Calculated properties

PET-OMAD-S (machine-learned potential) predicts that YScPd in P-62m has a volume of 22.1 Å³ per atom.
r²SCAN predicts that C-site P (site 1 of 6) in Ge7Si3C6 in Cm (8.33% P substitution) has a lattice constant a of 15.35 Å, a lattice constant b of 3.381 Å, a lattice constant c of 11.11 Å, a mean distance from the doped site to its 4 nearest neighbours of 2.383 Å and a change in volume per atom of 4.104 %.
PET-MAD-S 1.6 (machine-learned potential) predicts that Ge-site Au in chalcopyrite CdGeAs2 (1 out of 8) has a substitution energy of 1.46 eV.
r2SCAN+rVV10 predicts that YPt4GaAl2 in R-3m has a density of states within about 0.4 eV of the Fermi level of 0.213 states/eV per atom.
r2SCAN+D3(BJ)-ATM predicts that a neutral Si antisite on the Nb site in TiSiNbGe3 in C2 (36-atom supercell) has a density of states within about 0.4 eV of the Fermi level of 0.353 states/eV per atom.
vdW-DF3-opt2 predicts that a neutral missing Zn atom (site 2 of 2) in MgHfRh4Zn2 in P4/mmm (32-site supercell, all Δμ = 0 relative to the elemental phases) (remark: doubtful: it includes the strain energy of another functional's geometry) has a defect formation energy of 2.93 eV.
LDA gives Pt3Pd2Cu in P-3m1 (remark: doubtful: it includes the strain energy of another functional's geometry) an energy of formation of -0.05 eV per atom.
HSE predicts that La3PtTe2(100) in I4/mmm (slab thickness = 6.7 Å) has a work function of 2.93 eV.
GGA-PBEsol gives BaYIn2(110) in P4/mmm (slab thickness = 8.3 Å) a work function of 3.16 eV.
r²SCAN predicts that Al-site Cd in Sr3AlO4F in I4/mcm (1 out of 4) (remark: doubtful: two programs disagree under PBEsol) has a substitution energy of 8.18 eV.
HSE gives Ti3NiPt3Bi4 in Cm a volume of 21.7 Å³ per atom.
HSE predicts that BeHg3S4 in Cm has a calculated widest gap near the Fermi level of 1.116 eV and a calculated gap between filled and empty levels of 1.116 eV.
r²SCAN gives Fe substituting for Co in ScCoIn5 in P4/mmm (1 in 4) (remark: doubtful) a substitution energy of 0.46 eV.
HSE gives a neutral missing Ga atom (10-fold site) in V5Ga3 in Fmmm (32-atom supercell) a density of states within about 0.4 eV of the Fermi level of 0.457 states/eV per atom.
r²SCAN gives the (110) surface of Ti3CuZn2 in P4/mmm (7.8 Å film) a surface energy of 1.84 J/m².
rVV10+U gives a neutral Kr interstitial in UV2O6 in P-31m (27-atom cell) a net spin moment of the cell of 10 μB and a largest spin moment on one atom of 1.245 μB.